Crystal & Symmetry & System & Method & Remark & Result \\
\hline
Co$_8$P$_8$Te$_5$Se$_3$ & P1 & - & r2SCAN+rVV10 & - & computed band gap 0.51 eV \\
MnIn2GeO6 & R3 & Ga substituting for Mn, 1 in 4 & DFT (LDA) & doubtful: the moment doesn't fit the electron count, so bands are partly filled on this k-mesh & M$_{tot}$ per cell 14.94 μB; maximum spin magnetic moment on a single atom 4.711 μB \\
Bi2Sb2S3Te3 & - & neutral Te vacancy (6-fold site) in a sheet, 20-atom cell, from the pure elements & DFT-PBEsol & - & formation energy 1.22 eV \\
Ba$_2$Nb$_5$O$_9$ & P4/mmm & $\mathrm{C_{O}}$ (site 1 of 4), 1-in-18 replacement & PBEsol+DMFT & - & largest persistent d-electron local moment in the paramagnet 0.188 μB; largest instantaneous d-electron local moment 1.598 μB \\